First-principles data

Al(CH3CH(CH2)CH3)2(CH2CHCH2) adsorbed on Al/Co-terminated CoAl(110) was studied in detailed balance with unit sticking on RPBE//rev-vdW-DF2 (remark: the same calculation in rev-vdW-DF2 missed its lab check on binding energies; a bond is so stretched that an adsorbate may be little more than its pieces; the program warned about an electronic state; some starts fell apart, so it may be short-lived), where its log10 of the desorption rate constant in s⁻¹ at 200 °C equals 9.4, its log10 of the desorption rate constant in s⁻¹ at 300 °C equals 11.1 and its log10 of the desorption rate constant in s⁻¹ at 400 °C equals 12.3.